First-principles data

the Mo(C6H6)(CO)3/CH3CH(CH3)OH thermal ALD process for Mo on Mo(110) (doses: 10 Pa for 2 s then 100 Pa for 10 s, with 5 s purges) was studied in a mean-field microkinetic model on RPBE//rev-vdW-DF2 (worse than guessing on published processes) (remark: this model missed its lab check; the model has no sink for the precursor's carbon, so any that stays limits growth; self-limited growth, with solid Mo2C favoured; growth that counts as self-limited may still rise with the dose), where its net Mo growth per cycle at 200 °C equals 20 atoms/nm².